DFT results

| Crystal | Case | Functional | Remark | EB(Ru 3d5/2) (EF = 0, calibrated to one experimental line) [eV] | Ru 3d5/2 binding energy shift relative to the substrate peak [eV] |
|---|---|---|---|---|---|
| (0001) surface of ruthenium with every fcc hollow occupied by one hydrogen atom | surface Ru atom (bonded to 3 H and 9 Ru, and to C of the adsorbate; 0.4 Å above the adsorbate-free surface's top heavy atom) beside intact adsorbed CF2, adsorption density 0.99 nm⁻² | PBEsol ΔSCF on r²SCAN+rVV10 geometries | its lab check passed, but had no case like this; at best metastable, as a reacted form is lower; a bond of the surface opens | 280.03 | 0.04 |